{"compound": "HfO2", "space_group": "Pca21", "system": "Sc on Hf's site next to Si on Hf's site, charge -2, spin 1/2, about C1 symmetry, nucleus: O with 1 Si at 1.70 Å and 2 Hf at 2.09 to 2.24 Å, 1.7 Å from the atom with the most spin", "method": "HSE06 hybrid DFT", "remark": "the electron may be partly the host's own", "principal component of A(¹⁷O) with the smallest absolute value [MHz]": -32.0, "¹⁷O HFC principal value Aii (second largest in magnitude) [MHz]": -32.4, "¹⁷O A-tensor eigenvalue of largest magnitude [MHz]": -51.8, "core contribution to the ¹⁷O Fermi contact term [MHz]": 4.39}